Crystal & Space group & System & Method & Result \\
\hline
Al$_3$CdBi & P2$_1$/m & - & BEEF-vdW & density of states within about 0.2 eV of the Fermi energy 0.477 states/eV per atom \\
AlMoIrRh & Pmmm & - & DFT-PBEsol & density of states within about 0.2 eV of the Fermi energy 1.019 states/eV per atom; avg. Fermi velocity v$_F$ 3.223 10⁵ m/s; G$_{Hill}$ 61.87 GPa; modulus of elasticity (Hill average) 171.9 GPa; VRH Poisson's ratio 0.389; longitudinal acoustic velocity (polycrystalline average) 5.289 km/s \\
TaIrCo$_4$ & F-43m & -1.5% isotropic strain within the (001) plane & DFT (LDA) & density of states within about 0.2 eV of the Fermi energy 1.738 states/eV per atom; electron spin polarization in an energy window around E$_F$ -47.18 %; largest local magnetic moment (spin contribution) 0.742 μ_B \\
Cr3N2 & R-3c & - & DFT-r2SCAN & density of states within about 0.2 eV of the Fermi energy 0.928 states/eV per atom; G$_{Hill}$ 155.1 GPa; modulus of elasticity (Hill average) 401.7 GPa; stiffness matrix element C11 526.0 GPa; stiffness matrix element C12 174.8 GPa; stiffness matrix element C13 256.3 GPa \\
PbSn$_2$ZnTe$_4$ & P4mm & at a pressure of 8 GPa & optB88-vdW & density of states within about 0.2 eV of the Fermi energy 0.207 states/eV per atom \\
ZrTi3Ge2 & Fmm2 & +0.8% uniaxial strain along [100] & DFT-r2SCAN & density of states within about 0.2 eV of the Fermi energy 0.514 states/eV per atom; strain energy per atom 0.762 meV per atom; axial stress under uniaxial loading (tensile positive) 1.710 GPa \\
Mg$_7$Li & P-6m2 & - & DFT (LDA) & density of states within about 0.2 eV of the Fermi energy 0.375 states/eV per atom \\
V4Nb3 & R-3m & on the lattice of V4Mo3 & DFT-PBEsol & density of states within about 0.2 eV of the Fermi energy 1.537 states/eV per atom \\
SmMn2Ge2 & I4/mmm & - & DFT-r2SCAN & density of states within about 0.2 eV of the Fermi energy 1.222 states/eV per atom; electron spin polarization in an energy window around E$_F$ 62.17 %; largest local magnetic moment (spin contribution) 5.346 μ_B \\
Sc2FeVO6 & R3 & - & optB86b-vdW & density of states within about 0.2 eV of the Fermi energy 1.023 states/eV per atom; electron spin polarization in an energy window around E$_F$ -0.01 %; largest local magnetic moment (spin contribution) 3.467 μ_B \\
PbGe$_3$C$_2$ & P3m1 & -0.75% isotropic strain within the (11-20) plane & MS0 & density of states within about 0.2 eV of the Fermi energy 0.104 states/eV per atom; strain energy per atom 1.415 meV per atom; direction-averaged in-plane stress σ$_{ip}$ (positive for tension) -1.638 GPa \\
VNi$_2$ & I4/mmm & - & DFT (LDA) & density of states within about 0.2 eV of the Fermi energy 0.797 states/eV per atom; avg. Fermi velocity v$_F$ 2.273 10⁵ m/s \\